Calculated properties

## (110) tetragonal TiHf4N5 surface (I4/mmm), 6.7 Å thick film
r²SCAN results
remark: doubtful: it includes the strain energy of another functional's geometry
surface energy γ: 1.56 J/m^2

## hexagonal Ru6MoW (P-6m2), neutral Ru vacancy (site 1 of 2), relative to the pure elements, supercell of 24 atoms
PBEsol results
ΔE_f: 2.98 eV

## CuAu-I ordered GaInAs2 (P-4m2), Si incorporated on the Ga sublattice, sublattice concentration 1/8
r²SCAN results
unit-cell parameter a: 4.162 Å
lattice parameter c: 5.922 Å
average bond length at the dopant site (4 nearest neighbors): 2.423 Å
atomic volume change ΔΩ/Ω_0: 0.502 %

## tetragonal Cd4Te2SeS (P-42m)
Stillinger-Weber (force field) results
transverse elastic wave velocity in the polycrystal: 2.120 km s⁻¹
Debye temperature from elastic constants: 226.4 K

## monoclinic Hf5C3N2 (C2/m), S incorporated on the C sublattice (site 1 of 2), sublattice concentration 1/9
r²SCAN results
DOS near E_F (about ±0.4 eV): 0.214 states/eV per atom

## monoclinic BiSbS3 (C2/m), two-dimensional crystal, 2 layers thick
PBE+D3 results
computed electronic band gap: 0.80 eV

## WPb2 (P6222), (0001) surface, 5.0 Å film
PBE results
DOS near E_F (about ±0.2 eV): 1.005 states/eV per atom

## monoclinic Sn2SiGeS8 (C2)
PBE results
hole conductivity effective mass (directional harmonic mean): 0.984 m0
mixing energy relative to SiGe3S8 and Sn3SiS8 in the C2 structure: -7.168 meV per atom

## tetragonal AlPd4RuI2 (I4/mmm), two-dimensional crystal, 2 layers thick
LDA (VWN) results
DOS near E_F (about ±0.2 eV): 0.866 states/eV per atom

## hexagonal SnLaCa (P6_3/mmc)
r²SCAN results
DOS near E_F (about ±0.4 eV): 0.656 states/eV per atom

## Cr4O4BrCl3, two-dimensional crystal
PBEsol results
remark: doubtful
electron affinity: 4.72 eV

## MnB, (001)-oriented slab, thickness t ≈ 8 Å
revPBE results
DOS near E_F (about ±0.2 eV): 0.676 states/eV per atom
DOS spin polarization near E_F: 23.35 %
maximum spin magnetic moment on a single atom: 2.617 Bohr magnetons

## monoclinic SiGe (Cm)
LDA results
computed largest energy gap near the Fermi level: 0.478 eV
computed E_LUMO − E_HOMO: 0.478 eV
lab value: Si0.5Ge0.5 (alloy, amorphous): optical gap 1.43 eV (film, hydrogenated a-Si,Ge:H, about 50 at.% Ge, magnetron sputtered, Tauc plot)

## Zn2HfGeO6 (R3)
PBEsol results
VRH shear modulus G: 94.95 GPa
aggregate Young's modulus Y (VRH): 247.9 GPa
ω_max(Γ) of the simulation cell: 750.9 cm^-1
mixing energy relative to ZnHfO3 and ZnGeO3 in the R3c structure: -7.609 meV per atom
isotropic Poisson ratio (VRH): 0.305
polycrystalline P-wave velocity: 6.689 km s⁻¹

## CrCl3, two-dimensional crystal
PBE results
VBM depth below vacuum: 6.69 eV

## monoclinic Sn5Si9 (Cm), Ga incorporated on the Si sublattice (site 4 of 9), sublattice concentration 1/27
PBE results
unit-cell parameter a: 7.214 Å
b lattice parameter: 4.164 Å
lattice parameter c: 24.11 Å
average bond length at the dopant site (4 nearest neighbors): 2.553 Å
atomic volume change ΔΩ/Ω_0: 0.245 %

## MoSeTe, neutral Te-on-Se antisite defect (site 1 of 2) in a sheet, 36 atoms/cell
r2SCAN+D3(BJ)-ATM results
remark: doubtful
electron affinity: 4.94 eV

## (010) monoclinic SnGe4Se2Te3 surface (Cm), 8.2 Å thick film
LDA results
remark: doubtful
computed minimum direct band gap: 0.694 eV

## α-CrSr2O4 (I4/mmm)
r²SCAN results
DOS near E_F (about ±0.2 eV): 0.381 states/eV per atom
DOS spin polarization near E_F: 100 %
maximum spin magnetic moment on a single atom: 1.663 Bohr magnetons

## HfNBr, neutral Hf vacancy in a sheet, 24 atoms/cell
PBEsol results
remark: doubtful
WF: 6.66 eV

## (100) orthorhombic GeSiO4 surface (Cmmm), 12.3 Å thick film
PBEsol+D3(BJ) results
computed electronic band gap: 2.27 eV

## rhombohedral Ti2CN (R-3m), neutral N vacancy, relative to the pure elements, supercell of 28 atoms
PBE results
remark: doubtful: it includes the strain energy of another functional's geometry
ΔE_f: 2.28 eV

## TiO2(B) (C2/m), (100) surface, 5.9 Å film
PET-OMat-S (machine-learned potential) results
surface energy γ: 0.38 J/m^2
lab value: TiO2 (rutile, P42/mnm): mean surface energy 2.2 J/m² (anhydrous surface)

## (110) cubic AgLi3 surface (Fm-3m), 6.8 Å thick film
PBEsol results
surface energy γ: 0.68 J/m^2